First-principles data

Task: estimate the PBEsol result for ordered Ba$_{0.5}$Sr$_{0.5}$ZrO$_3$ (Fm$\bar{3}$m, no. 225).
Answer: lowest optical phonon frequency at Γ (imaginary shown as negative) -148.3 cm⁻¹, average ε$_∞$ 4.784, zero-frequency electronic refractive index (directional average) 2.187 and Δn (n$_e$ − n$_o$) 0.000

Task: estimate the vdW-DF2 result for SnWO5 (Pmn21).
Answer: electron effective mass m* 0.76 m0

Q: What does PBEsol give for Ge1 Ni3 Pt1 Si3 (Pm, no. 6)?
A: The atomic volume is 12.9 Å3/atom.

Q: What does PET-OMAD-S (machine-learned potential) give for Ag5 Cl4 F1 (I4/mmm, no. 139)?
A: The atomic volume is 20.4 Å3/atom.